At the r2SCAN level, orthorhombic Ti2CoNiSi8 [Cmmm] shows a density of states within about 0.4 eV of the Fermi level of 0.345 states/eV per atom.
At the PW91 level, Pt3PdSb8 [R-3] shows a density of states within about 0.4 eV of the Fermi level of 0.255 states/eV per atom.
At the LDA level, tetragonal CoNiIn2 [P4/mmm] shows a density of states within about 0.4 eV of the Fermi level of 0.648 states/eV per atom, a spin polarisation near the Fermi level of -6.05 %, a shear modulus (Hill average) of 49.27 GPa, a Young's modulus (Hill average) of 134.0 GPa, an elastic constant C11 of 194.0 GPa and an elastic constant C12 of 129.5 GPa.
At the LDA level, B2 RhAl (remark: doubtful) shows a density of states within about 0.4 eV of the Fermi level of 0.306 states/eV per atom.
At the BLYP level, trigonal TaMoN2 [P-3m1] shows a density of states within about 0.4 eV of the Fermi level of 0.383 states/eV per atom.
According to PBE, a substitutional Ga impurity at the Ge site (GaGe) in hexagonal Zr5Ge3 [P6_3/mcm] (doped with 16.7% gallium) has a density of states within about 0.4 eV of the Fermi level of 0.559 states/eV per atom.
At the rSCAN level, Sn substituting for Al (next to 6 Al and 6 Mn) in VMnAlC [P-6m2] (25% Sn) shows a density of states within about 0.4 eV of the Fermi level of 0.486 states/eV per atom, a spin polarisation near the Fermi level of -20.22 %, a net spin moment of the cell of 10.76 μB and a largest spin moment on one atom of 2.621 μB.
According to r2SCAN, a substitutional Zr impurity at the Hf site (Zr_Hf) (site 1 of 2) in rhombohedral Hf3VN4 [R-3m] (doped with 8.33% zirconium) (remark: doubtful: the cells may differ in a second way, such as a distortion that only some of them made, so their differences needn't come from the stated change) has a density of states within about 0.4 eV of the Fermi level of 0.356 states/eV per atom.
According to MS2, zinc-blende SnGe has a density of states within about 0.4 eV of the Fermi level of 0.044 states/eV per atom.
At the PBE level, a neutral Ga vacancy (VGa) (4-fold site) in trigonal GaAlNAs [P3m1] (simulation box of 32 atoms) shows a density of states within about 0.4 eV of the Fermi level of 0.135 states/eV per atom.
At the rev-vdW-DF2 level, a substitutional W impurity at the Nb site (WNb) in A15 Nb3Ir (sublattice concentration 1/24) shows a density of states within about 0.4 eV of the Fermi level of 0.779 states/eV per atom.
At the PBE level, trigonal MoSiC2 [P3m1] shows a density of states within about 0.4 eV of the Fermi level of 0.400 states/eV per atom.
According to r²SCAN+rVV10, MnCoSi [Pnma] has a density of states within about 0.4 eV of the Fermi level of 0.408 states/eV per atom, a spin polarisation near the Fermi level of -34.18 % and a largest spin moment on one atom of 3.103 μB. As measured, MnCoSi (Pnma) has an ordered moment of 3 μB (TiNiSi type, for Mn, approximate).
According to RPBE, a neutral W antisite on the Ru site (WRu) in hexagonal WRu [P-6m2] (simulation box of 36 atoms) has a density of states within about 0.4 eV of the Fermi level of 0.920 states/eV per atom.
At the PBE+D3(BJ) level, trigonal PtSeTe [P3m1] shows a density of states within about 0.4 eV of the Fermi level of 0.330 states/eV per atom.
At the PBE level, a substitutional Au impurity at the Ni site (AuNi) in triclinic Co3Ni2Si10 [P-1] (sublattice concentration 1/4) shows a density of states within about 0.4 eV of the Fermi level of 0.215 states/eV per atom.